{"formula": "amorphous Si3N4, surface groups: 4.3 NH2/nm² + 4.3 NH/nm²", "case": "reaction [C2F3O2]* + HfCp(NMe2)3 → NMe2* + [C2F3O2]Hf(C5H5)(NMe2)2 (HfCp(NMe2)3 = (cyclopentadienyl)tris(dimethylamido)hafnium) at a full inhibitor layer of CF3COOH (bound by CF3COOH + NH2* → C2O2F3* + NH3; 3.4 per nm²), at a gas pressure of 10 Pa, in a 1.16 nm² simulation cell", "xc": "transition-state theory on r2SCAN+rVV10", "remark": "not checked against measurements; a higher saddle may lie on the way; its edge-sharing tetrahedra may be unusually reactive; one patch of a glass that a learned potential made; the slab has a lower form; with estimated vibrations", "log10 of the attempt frequency for reaction from the adsorbed state in s⁻¹ at 250 °C": 11.0, "lg(k/s⁻¹) for the reaction starting from the adsorbed state, 250 °C": -17.1}